1. HgZnTe2 (space group I-42d), temperature: 300: DFT-PBEsol largest eigenvalue of the κ_l tensor at 300 K (Peierls–Boltzmann equation, DFT-PBEsol) 1.71 W/m-K, κ_l,avg (300 K, isotopically pure, BTE, PBEsol) 1.63 W/m-K, PBEsol-BTE ratio of four-phonon to total scattering for heat-transporting modes at T = 300 K 29.0 %, phonon mean free path at 50% cumulative lattice thermal conductivity at 300 K (BTE, PBEsol) 94.5 nm, a-axis lattice thermal conductivity at 300 K (BTE, PBEsol) 1.58 W/m-K, κ_ph,b (300 K, PBEsol BTE) 1.58 W/m-K
2. Y3C2Cl2 (space group R-3m): r²SCAN+D4 shear modulus G 27 GPa, Young modulus 69 GPa
3. Ti8Al3O16 (space group P-4m2): DFT (r2SCAN) density ρ 4.13 g/cm^3, energy above the convex hull of competing phases 75 meV atom⁻¹, cohesive energy 6.57 eV per atom, electronic density of states at the Fermi level N(E_F) 0.09 per eV per atom
4. NiAs-type scandium monotelluride: DFT-PBEsol shear modulus G 38 GPa, Young modulus 96 GPa
5. Pd2AgHg (space group I4/mmm): DFT-PBEsol average volume per atom 16.2 Å³ per atom
6. vanadium monoselenide (space group P6_3/mmc): Boltzmann equation in r²SCAN (remark: without scattering by spins) κ_ph anisotropy ratio (max/min, 300 K, r2SCAN-BTE) 1.56, lowest principal lattice thermal conductivity at 300 K from the phonon Boltzmann equation with r2SCAN force constants 15.30 W/m-K, orientation-averaged phonon thermal conductivity at 300 K from r²SCAN Boltzmann transport calculations 18.17 W/m-K, average lattice thermal conductivity at 300 K for a grain size of 20 nm (r2SCAN) 7.8 W/m-K
7. Re2WN (space group P-6m2): DFT (r2SCAN) cohesive energy 7.12 eV per atom, electronic density of states at the Fermi level N(E_F) 0.298 per eV per atom
8. Ti3HgCd (space group I4mm): DFT-PBEsol bulk modulus 113 GPa
9. AlRu4Si3 (space group P4/mmm): DFT (r2SCAN) bulk modulus 269 GPa
10. titanium phosphide (space group P6_3/mmc): DFT (r2SCAN) average volume per atom 15.5 Å³ per atom
11. Mn4ZnN5 (space group I4/m): DFT (r2SCAN) enthalpy of formation -0.44 eV per atom
12. Pt2MgLi3H12 (space group P-4m2): DFT (r2SCAN) shear modulus G 30 GPa, Young modulus 74 GPa
13. Au12Re3WTa8 (space group P4/mmm), gap: HSE06: Meep, on r²SCAN best focus (BF) difference between two pitches on the photomask 7.7 nm, photomask dense-line image contrast 92.9 %
14. Cs2WO6Se (space group Pnma): hybrid DFT (HSE06) average volume per atom 20.0 Å³ per atom
15. ULiF6 (space group R-3): r²SCAN+U bulk modulus 15 GPa
16. yttrium niobate (space group P2/c): r²SCAN+rVV10 bulk modulus 166 GPa